| Formula | Symmetry | Method | n-type doping limit below the conduction band minimum [eV] | p-type Fermi-level pinning energy above the valence-band maximum [eV] |
|---|---|---|---|---|
| ordered Cd0.5Zn0.5Se | I-42d | the study of doping limits (r²SCAN, against HSE06's band edges) | -0.606 | -0.29 |